LAK on r²SCAN geometries gives an O atom (bonded to 2 In, 1 Ga and 1 Zn; 2.65 Å from the defect) at interstitial H (charge +1; as a hydroxyl; nearest metals Zn at 2.5 Å, Zn at 2.5 Å, In at 2.6 Å, In at 2.8 Å and In at 3.1 Å) in amorphous InGaZnO4 (remark: such values missed their lab check; a learned potential made the glass; includes a lasting rearrangement of the glass) a ¹⁷O C_Q of -3.21 MHz.
r²SCAN+rVV10 predicts that a vacuum-separated HfO₂ (011) slab containing 3 cation planes and constructed from the non-centrosymmetric orthorhombic structure (space group Pca2_1) (polar axis c, bare, faces named by its polarization as cut) (remark: not checked against measurements; the film left that phase as it relaxed, and what it became depends on the search) has an average bond length of 2-fold coordinated O at the negative polar surface of 1.97 Å, an avg. O Bader charge (bound to 2 cations, negative polar face) of -1.22 e, an average bond length of 3-fold coordinated O at the negative polar surface of 2.11 Å and an avg. O Bader charge (bound to 3 cations, negative polar face) of -1.34 e.
r²SCAN on r²SCAN+rVV10 geometries gives the reaction Ti-O + H2O → Ti-OH + H-O of one molecule with one Ti-O bond in amorphous TiSi2O6 (at one 1.81 Å bond picked as typical, with the attacked Ti bonded to 4 O, and the leaving O to 1 Si and 1 Ti at an angle of 155° to the bond) (remark: barely checked against measurements; a learned potential made the glass; probably about 0.2 eV too low, to judge by coupled cluster on molecules; the search is unsure in glasses with a metal; the attacked bond doesn't fully break) a TS energy (relative to the isolated molecule and bare glass) of 0.45 eV.
rev-vdW-DF2 gives CO adsorbed on the Si-terminated Mo₃Si(110) surface a closest C(ads)–Mo(surf) contact of 2.02 Å and a carbon–oxygen bond length in the adsorbate of 1.16 Å.
transition-state theory on ωB97M-V//PBE0-D3(BJ) gives the gas-phase reaction MoO2HCl → MoO2 + HCl (remark: not checked against measurements; the saddle lies below the separated products; spin-contaminated; the products need a change of spin) a log10 of the high-pressure-limit rate constant in s⁻¹ at 200 °C of -15.5, a log10 of the high-pressure-limit rate constant in s⁻¹ at 300 °C of -9.8 and a log10 of the high-pressure-limit rate constant in s⁻¹ at 400 °C of -5.8.
RPBE gives Ga on Co's site next to a vacancy of Co in fluorite-type CoSi2 (space group Fm-3m) (in the lowest form on its migration path) (remark: not checked against measurements) a trace of the relaxation volume tensor of 5.8 Å³.
transition-state theory with Eckart tunneling on PBE0-D3(BJ)//ωB97X-D3(BJ) gives the gas-phase protolysis Ru(C2H5)Cp(CO)2 + HN(CH3)2 → Ru(N(CH3)2)Cp(CO)2 + C2H6 (remark: the same calculation in ωB97M-V missed its lab check on rates) a log10 rate constant (cm3 molecule-1 s-1, 100 °C, high-P limit) of -44.1, a log10 rate constant (cm3 molecule-1 s-1, 200 °C, high-P limit) of -38.2, a log10 rate constant (cm3 molecule-1 s-1, 300 °C, high-P limit) of -34.2 and a log10 rate constant (cm3 molecule-1 s-1, 400 °C, high-P limit) of -31.3.
ωB97M-V//PBE0-D3(BJ) predicts that the gas-phase reaction ScCl3(OH2) → ScCl3 + H2O (remark: not checked against measurements) has a bond-breaking enthalpy at 298 K of 120.2 kJ/mol, a ΔG (298 K, 1 bar) of 84 kJ/mol, a ΔG (500 K, 1 bar) of 59 kJ/mol and a ΔG (700 K, 1 bar) of 34 kJ/mol.
HSE06 on r²SCAN+rVV10 geometries predicts that tetragonal (P42/nmc) Hf0.5Zr0.5O2 with Ti on 6.25% of the cation sites (clamped to the polar phase's (111) plane at -1% biaxial strain, in its own lowest orientation, one quasi-random Hf15Zr15Ti2O64 cell) (remark: not checked against measurements; the tetragonal cell is distorted, and is tetragonal only on average) has a calculated VBM–CBM gap (counting any defect levels) of 5.16 eV.
transition-state theory on r²SCAN+rVV10 predicts that the reaction HfCl4 → HfCl3* + Cl* on bare amorphous Al2O3 (1.11 nm² cell, gas at 10 Pa) (remark: this method missed its lab check on sticking probabilities; one patch of a glass that a learned potential made) has an Arrhenius activation energy for reaction from the adsorbed state (250 °C) of 0.47 eV, a log10 of the attempt frequency for reaction from the adsorbed state in s⁻¹ at 250 °C of 12.2, a log k (base 10, k in s⁻¹) for the surface reaction from the adsorbed state at 250 °C of 7.7, a log kb (base 10, backward reaction, s⁻¹) at 250 °C of 5.9 and a log₁₀ of the forward reaction rate per surface site (s⁻¹) at 250 °C, back reaction ignored of 4.1.
PBE0-D3(BJ)//ωB97X-D3(BJ) gives gaseous Zr(SH) (name: (sulfanyl)zirconium) (remark: the doublet is spin-contaminated, so the true gap may differ much; a ground state's spin is unsure; the neutral has a lower form) an electronic energy difference E(doublet) − E(quartet) of 0.20 eV.
optB88-vdW//rev-vdW-DF2 gives an adlayer of atomic I on Mo/Si-terminated tetragonal MoSi2(110) (1.25 nm² cell) (remark: not checked against measurements) a mean formation energy per adsorbate at 5.6 per nm², against I2(g) of -1.83 eV, a mean formation energy per adsorbate at 6.4 per nm², against I2(g) of -1.60 eV and a mean formation energy per adsorbate at 7.2 per nm², against I2(g) of -1.47 eV.
HSE gives one added water molecule (whole or as two hydroxyls) in amorphous Ga-Zn oxide (Ga:Zn = 1:5) (at a site beside a void where it rests at charge 0 as two hydroxyls, with O bonded to Zn at 1.95 Å, Zn at 1.96 Å, and O bonded to Zn at 2.02 Å, Ga at 2.05 Å, Zn at 2.06 Å) (remark: a learned potential made the glass; not checked against measurements, and a related check on crystals missed; one site in one model) a total energy of the two-hydroxyl configuration minus that of the molecular configuration of -1.17 eV.
RPBE ΔSCF on r²SCAN+rVV10 geometries gives an F atom (bonded to Ti of the surface; one of 3 alike) of reacted ClF3 (split into Cl (on Ti) and 3 × F (on Ti)) on bare (100) face of TiN (coverage 0.86 per nm²) (remark: not checked against measurements; other products may be lower) a F 1s XPS chemical shift (work function of the adsorbate-free surface added) from the average of the chemically distinct F atoms bonded to Cl in gas-phase ClF₃ of -6.50 eV.
r²SCAN+rVV10 predicts that bis(dimethylamino)dimethylsilane adsorbed on amorphous WO₃ with 4.1 × 10¹⁴ OH/cm² (model of W native oxide) (1.46 nm² cell) (remark: one patch of a glass that a learned potential made) has a Δμ per cell on adsorption (positive for positive end outward) of 1.23 e Å, a ZPE correction to the adsorption energy of 0.17 eV and a harmonic entropy change of adsorption, ΔS_ads(250 °C, 1 bar) of -251 J/(mol K).
HSE06 on r²SCAN geometries gives an O atom (bonded to 2 In and 2 Zn; 2.97 Å from the defect) at an O vacancy (charge 0; the missing O was bonded to 1 In and 3 Zn; nearest metals Zn at 1.7 Å, Zn at 1.8 Å, Zn at 2.1 Å, In at 2.2 Å and Zn at 2.9 Å) in amorphous In-Zn oxide (In:Zn = 1:5) (remark: such values missed their lab check; a learned potential made the glass; it may ionize in a larger cell) a ¹⁷O C_Q of 2.43 MHz.
r²SCAN molecular dynamics gives one impact of a neutral 50 eV Ar atom on Si(100)-(2×1), with one Cl on each dimer atom (incident at 75° from the normal, on a line that passes 0.97 Å from Cl 1.9 Å above the top and 0.70 Å from Cl 1.9 Å above the top, slab at 0 K, depths below the host's highest atom, negative above it) (remark: one trajectory, not a mean) a depth coordinate of the projectile at time 25.9 fs of -4.29 Å, a depth coordinate of the projectile at time 30.1 fs of -4.13 Å, a depth coordinate of the projectile at time 51.5 fs of -3.68 Å, a depth coordinate of the projectile at time 56.9 fs of -3.66 Å, a depth coordinate of the projectile at time 69.5 fs of -3.98 Å and a depth coordinate of the projectile at time 96.2 fs of -4.95 Å.
r²SCAN gives interstitial Mg in amorphous Si₂N₂O (Fermi level at mid-gap) (remark: not checked against measurements; a learned potential made the glass; no lower charge was tried; the guest binds to a flaw of the glass in some cells) a ground-state charge state of 0.00 e.
ωB97M-V/SMD//B3LYP-D4 with no outer waters gives [Co(H₂PO₄)(H₂O)₅]+ in aqueous media (octahedral, quartet, ligand bound by 1 phosphoryl O, protonated at phosphoryl O ×2; ligand, in any protonation state: phosphate) a HOMO energy of -10.306 eV, an E_LUMO (possibly a diffuse state) of 0.423 eV, a solvation energy ΔE_solv in implicit solvent of -405.3 kJ/mol and a dipole moment in the center-of-mass frame of 18.82 D.
GGA-PBEsol gives randomly placed P atoms on Ir sites in Ir (space group Fm-3m) (5.8 per 100 lattice sites) a density of 21.5 g/cm³ and a ΔV/V0 vs. the defect-free crystal with equal site count (uncertainty ≥ 0.5 percentage points) of 0.1 %.
r²SCAN predicts that O at the coincidence interface of Mo(110) with O-terminated α-quartz SiO2(0001) (one solute atom per 1.19 nm², matched at 17:6 surface cells, rotated by 4.7°, SiO2 strained by -0.9% and -4.3%) (remark: not checked against measurements; an idealized interface, with no sites tried inside the SiO2; the partner has distorted) has a ΔE_seg for the lowest-energy segregation site, bulk Mo interstitial reference (negative = attractive) of -3.41 eV.
CCSD(T)//ωB97X-D3(BJ) predicts that the gas-phase dissociative ionization e⁻ + Te(OH)(OMe) → Te(OH)⁺ + OCH3 + 2 e⁻ (remark: not checked against measurements) has a thermochemical threshold at 0 K of 11.02 eV.
r²SCAN predicts that an O atom (neighbours In at 2.11 Å (which has 6 O), In at 2.12 Å (4 O), Zn at 2.13 Å (4 O), In at 2.28 Å (3 O); 3.35 Å from the defect) at an O vacancy (charge 0; the missing O was bonded to 3 In; nearest metals In at 1.3 Å, In at 1.9 Å, In at 2.5 Å, In at 3.6 Å and In at 3.6 Å) in amorphous InGaZnO_x (In/Ga/Zn molar ratio 10/1/1) (remark: such values missed their lab check; a learned potential made the glass; includes a lasting rearrangement of the glass; the sign means little, as η is near 1) has a ¹⁷O C_Q of -2.41 MHz and a η (EFG) of 0.98.
r²SCAN gives an O atom (bonded to 2 In and 2 Zn; to 2 In and 3 Zn without the defect; 2.79 Å from the defect) at an O vacancy holding one H (charge -1; as H on metal; the missing O was bonded to 2 In and 2 Zn; nearest metals Zn at 1.8 Å, In at 2.0 Å, In at 2.3 Å, Zn at 2.4 Å and Zn at 3.3 Å) in a-InZnO (In:Zn = 1:3) (remark: such values missed their lab check; a learned potential made the glass; it may ionize in a larger cell; metals trap two of the electrons, and in HSE06 such forms are almost never as stable as charge +1) a ¹⁷O C_Q of -2.10 MHz and a η (EFG) of 0.82.
PBEsol ΔSCF on r²SCAN+rVV10 geometries gives a C atom (bonded to 3 H and Al, and to Ti of the surface; one of 3 alike) of intact adsorbed AlMe3 on clean (001) face of TiSi₂ in the C54 structure (coverage 0.64 per nm²) (remark: not checked against measurements; the thin slab distorts; the surface is metastable, as it has a lower form; a bond of the surface opens) a C 1s CLS (reference: C bonded to 3 H and Al in TMAl gas, WF of the adsorbate-free surface added) of -1.54 eV.
GGA-PBEsol predicts that an ordered alloy formed by replacing 1 out of every 8 Ge atoms with Sn in germanium (Ge) (space group Fd-3m) (neutral Ge7Sn cell of symmetry P-43m, in tension along [111], other stresses relaxed) has a true stress at 15% tensile strain of 11.8 GPa, a true stress at 17.5% tensile strain of 12.0 GPa, a true stress at 20% tensile strain of 11.9 GPa, a true stress at 22.5% tensile strain of 11.8 GPa and a true stress at 25% tensile strain of 11.4 GPa.
HSE06 ΔSCF predicts that an O atom (bonded to 3 Hf at 2.06 to 2.16 Å; 3.5 Å from the defect's centre; 3.1 Å into the monoclinic HfO2 from the interface) at an O vacancy with added 2 H (charge +2; 0.9 Å into the monoclinic HfO2 from the interface) in a stack of (001)-oriented monoclinic HfO₂ on amorphous SiO₂ (remark: atoms' shifts narrowly missed their lab check; one small model of the interface) has a change in the same atom's O 1s binding energy on introducing the defect of 0.59 eV.
TASK on r²SCAN geometries gives Be-substituted GaN (P63mc, Ga-site dopant fraction 2.78%, dopant concentration 1.2×10²¹ cm⁻³) (periodic array of neutral dopants, at the undoped r2SCAN lattice, no spin-orbit coupling) (remark: the same calculation in HSE06 missed its lab check) a calculated energy gap change due to doping, between the band edges of host character of 0.010 eV.
RPBE on r²SCAN geometries predicts that tungsten diffusion via vacancies in zirconium diboride (ZrB₂) (space group P6/mmm) (on Zr's site, paired with a vacancy of Zr) (remark: the same calculation in r2SCAN missed its lab check; may not be converged with the cell's size) has an activation energy of diffusion at a fixed vacancy concentration of 5.93 eV.
GGA-PBEsol predicts that 6-atom Mo cluster on the Ta(110) surface (unreacted with the surface) (remark: the same calculation in r2SCAN+rVV10 missed its lab check) has an energy of the heaped or upright form less the flat-lying form of 1.60 eV.
r²SCAN predicts that (111) cleavage with As replacing Cu atoms at the fracture plane in copper (Cu) (space group Fm-3m) (4.52 As per nm² or 1 per 4 primitive cells of the plane, neutral cell, cut between atomic planes 2.06 Å apart, with As in the crystal before cleaving) has a Bader charge on As of -0.32 e, a closest As-Cu contact of 2.527 Å and a dilation normal to the plane of the sheet of 0.13 Å.
PBEsol ΔSCF on r²SCAN+rVV10 geometries predicts that an I atom (in a molecule with no bond to the surface; accepting an H bond from N) of intact adsorbed SiH2I2 on a-Si₃N₄ with 4.3 NH₂ sites and 4.3 NH sites per nm² of surface (coverage 0.86 per nm²) (remark: its lab check passed, but had no case like this; one small patch, and a learned potential made the glass; the surface is metastable, as it has a lower form; partly dissociated, with a bond stretched by over 18%) has an I 3d5/2 binding energy (referenced to the vacuum level of the adsorbate-free surface, calibrated to one measured line) of 622.27 eV.